- C_Ni defect 2.1 Å beneath the Al/Ni-terminated (110) surface of NiAl, C moves off-site on relaxation: RPBE on rescaled rev-vdW-DF2 geometries (remark: the same calculation in rev-vdW-DF2 missed its lab check on pure metals; metastable, as the impurity lies over 1 eV lower away from the site) energy of substituting carbon from gaseous CH4 less 2 H2 for nickel, with the removed atom going to ferromagnetic solid nickel 4.81 eV, ΔE_seg (this site minus the equivalent site at 4.2 Å depth) -0.10 eV
- otherwise clean Si0.5Ge0.5(001)-2×1, strained to the lattice of Si (−2.0%), reaction SiH2* → SiH* + H* (decomposition of an adsorbed fragment; the group's H moves to a surface Si atom that is two bonds from its site) bridging the two atoms of one dimer (Si and Si), 2.36 nm² cell: RPBE//r²SCAN+rVV10 (remark: not checked against measurements; one random arrangement of the alloy) net energy change on reaction, ΔE 0.17 eV